Simulation summary

At the r²SCAN level, Al4NP2As (space group Pmm2, No. 25) (-0.5% uniaxial deformation along [001]) (remark: doubtful) shows a static dielectric constant of 11.4. At the PBEsol level, BaSrSe2O6 (space group R-3, No. 148) shows a static dielectric constant of 11.4. According to PBEsol, Pt2Ge2TeS (space group P21) (remark: doubtful) has a static dielectric constant of 32.7. According to r²SCAN, BaSr2CaSe2S2 (space group P2/m) has a static dielectric constant of 14.4. At the PBEsol level, CaBeF4 (space group I41/a) (+1.8% shear strain between [110] and [001]) shows a static dielectric constant of 7.6. According to PBEsol, YAgSe2 (space group P-421m, No. 113) (remark: doubtful) has a static dielectric constant of 18.1. According to PBEsol, Cs2SrPb2Se4 (space group C2/m, No. 12) ((001)-plane biaxial strain: -1%) (remark: doubtful) has a static dielectric constant of 12.2. According to PBEsol, YLuPAsO8 (space group I-4m2, No. 119) (in the YLuVAsO8 lattice) has a static dielectric constant of 11.4. According to r²SCAN, ordered Mg0.4Cd0.6S (space group R-3m, No. 166) has a static dielectric constant of 22.3. At the PBEsol level, CdThF6 (space group Fm-3m) shows a static dielectric constant of 5.7. At the PBEsol level, BaCdSe2O6 (space group R-3) shows a static dielectric constant of 12.7. According to r2SCAN+D4, BaSrGa4O8 (space group F-43m) has a static dielectric constant of 13.4. According to PBEsol, Zn2HfSnO6 (space group R3, No. 146) has a static dielectric constant of 17.8. According to PBEsol, GaPbIO6 (space group P312, No. 149) ((0001)-plane biaxial strain: -0.5%) has a static dielectric constant of 17.5. At the PBEsol level, Zn3MoO6 (space group R3, No. 146) (+2% (0001) biaxial strain, out-of-plane dimension fixed) shows a static dielectric constant of 28.6. At the PBEsol level, Al2SiO5 (space group Cmcm, No. 63) (in the Al2TiO5 lattice) shows a static dielectric constant of 18.6. Experiment gives unstrained Al2SiO5 (sillimanite, Pnma) a static permittivity of 11 (298 K).